First-principles data

Calculations on hexafluorobutadiene adsorbed on amorphous SiO2 with 4.1 Si-CH3 per nm² (not dissociated, surface concentration 0.69E14 cm-2) with HSE06-D3//r2SCAN+rVV10 (remark: not checked against measurements; one small patch, and a learned potential made the glass; at best metastable, as a reacted form is lower in r2SCAN+rVV10) yield an adsorption energy (negative if bound) of -0.51 eV.